When a (010) slab of Mg$_{2}$SiO$_{4}$ (dimagnesium silicate) (space group Fddd) (film 11.6 angstroms in thickness) is calculated with optB88-vdW, the ionization potential is 7.52 eV.
When a (001) slab of MgZnSi$_{2}$O$_{6}$ (space group C2/c) (film 7.4 angstroms in thickness) is calculated with N12, the ionization potential is 6.08 eV.
We ran DFT (LDA) on the (100) surface of In2AlN3 (space group I-4m2) (10.1 Å film) and found that its ionization potential is 5.58 eV.
We ran DFT-PBEsol on a (001) slab of TiSnS$_{4}$ (space group P2$_{1}$/c) (film 6.1 angstroms in thickness) (remark: doubtful: the cells may differ in a second way, such as a distortion that only some of them made, so their differences needn't come from the stated change) and found that its ionization potential is 5.41 eV.
We ran HISS on the (110) surface of Y2V2O7 (space group C2/m) (10.7 Å film) and found that its ionization potential is 4.16 eV.
When a (001) slab of Rb$_{2}$Te$_{5}$ (space group C2/m) (film 10.2 angstroms in thickness) is calculated with vdW-DF2, the ionization potential is 3.60 eV.
We ran HISS+SOC on a two-dimensional crystal of ScSbSeTe$_{2}$ (space group C2/m) (2-layer) and found that its ionization potential is 5.62 eV.
When a (110)-oriented film of La$_{3}$CuO$_{6}$ (thickness ≈ 10 Å, indices referred to the ordered cell) is calculated with DFT (LDA), the ionization potential is 5.49 eV.